| Formula | Symmetry | Case | Method | Remark | Formation energy with Fermi level in mid gap [eV] |
|---|---|---|---|---|---|
| Cu2Al2Te3S | C2 | Cu on Al's site, in the growth that favours it most | r2SCAN+rVV10 with HSE06 band edges | further charges may be stable | 0.24 |
| YScO3 | Pnma | Sc on Y's site, in the growth that favours it most | r2SCAN with HSE06 band edges | further charges may be stable | 0.66 |
| cadmium beryllium sulfide Cd3BeS4 | P-43m | Al_Be defect, Δμ at the growth limit of lowest defect ΔHf | r2SCAN with HSE06 band edges | - | -0.93 |
| ordered GaSb0.5P0.5 | I-42d | O_P defect, Δμ at the growth limit of lowest defect ΔHf | r2SCAN with HSE06 band edges | - | 1.97 |